DFT (r2SCAN) predicts that Zn diffusion in bulk bcc Mo (remark: this method missed its lab check) has a migration barrier of the pair of substitutional Zn and a vacancy on Mo sites of 1.48 eV.